{"formula": "ordered AlP0.5Sb0.5", "sg": "Pmm2, No. 25", "xc": "DFT-HSE06", "computed band gap [eV]": 0.9}
{"formula": "CuBiS2", "sg": "Pnma, No. 62", "xc": "DFT-PBEsol", "computed band gap [eV]": 0.4, "measured": "band gap = 1.65 eV"}